First-principles data

## MnAuAg (space group #107), (110) slab, slab thickness = 9.4 Å
PBEsol results
net magnetic moment μ: 1.37 μ_B/atom

## GdZnAsO (space group #129), (100) slab, slab thickness = 3.9 Å
r2SCAN results
net magnetic moment μ: 1.75 μ_B/atom

## LiCrSe2 (space group #166)
OFR2 results
net magnetic moment μ: 0.75 μ_B/atom

## MnGeSe4 (space group #10)
HSE06 results
net magnetic moment μ: 0.47 μ_B/atom

## ScMnSi (space group #129), (100) slab, slab thickness = 5.6 Å
HSE06 results
net magnetic moment μ: 1.10 μ_B/atom

## MnTi2S4 (space group C2/m)
vdW-DF-cx results
net magnetic moment μ: 0.48 μ_B/atom

## beta-FeB (space group Pnma), (001) surface, 4.0 Å film
PBEsol results
net magnetic moment μ: 0.99 μ_B/atom

## NaCl-type TmS
LDA results
net magnetic moment μ: 0.58 μ_B/atom

## Fe2AgS3, slab cut parallel to the (001) plane, ≈11 Å thick, S → Te substitution at the outermost S sites
r2SCAN results
remark: doubtful
net magnetic moment μ: 0.50 μ_B/atom

## ScHfRhCo (space group #216), (110) slab, slab thickness = 6.7 Å
HISS results
net magnetic moment μ: 0.10 μ_B/atom

## YFe4Si2 (space group P42/mnm), (100) surface, 10.5 Å film
MS-B86bl results
net magnetic moment μ: 0.65 μ_B/atom

## Ba2LaRuS3O3 (space group Fmm2)
r2SCAN results
net magnetic moment μ: 0.30 μ_B/atom

## MgVO3 (space group Cmcm)
LDA+U results
net magnetic moment μ: 0.20 μ_B/atom

## TiCu3 (space group #221)
HSE06 results
net magnetic moment μ: 0.62 μ_B/atom

## MoRu2, slab cut parallel to the (0001) plane, ≈13 Å thick, Ru → Fe substitution at the outermost Ru sites
HSE06 results
net magnetic moment μ: 1.05 μ_B/atom

## LaTiGe (space group #129), (100) slab, slab thickness = 4.1 Å
HSE12s results
net magnetic moment μ: 0.46 μ_B/atom

## elpasolite K2NaCrF6, (110) slab, slab thickness = 8.8 Å
PBEsol results
net magnetic moment μ: 0.30 μ_B/atom

## ScURe4 (space group #186)
HSE06 results
net magnetic moment μ: 0.27 μ_B/atom

## FeCo2Ni2 (space group #160), (11-20) slab, slab thickness = 4.9 Å
LDA results
net magnetic moment μ: 1.54 μ_B/atom

## MgMnZn6 (space group #38), (010) slab, slab thickness = 4.1 Å
PBEsol results
net magnetic moment μ: 0.41 μ_B/atom

## CoPtCu4 (space group #164), (10-10) slab, slab thickness = 4.5 Å
LDA results
net magnetic moment μ: 0.28 μ_B/atom

## Co2Ni3Al2 (space group #12), (001) slab, slab thickness = 11.2 Å
HSE06 results
remark: doubtful: the run may have ended in a false, metastable or unconverged electronic or spin state
net magnetic moment μ: 0.65 μ_B/atom

## ScIrCoGa (space group #216), (110) slab, slab thickness = 10.7 Å
PBEsol results
net magnetic moment μ: 0.07 μ_B/atom

## RuNi5 (space group #38)
PBEsol results
net magnetic moment μ: 0.52 μ_B/atom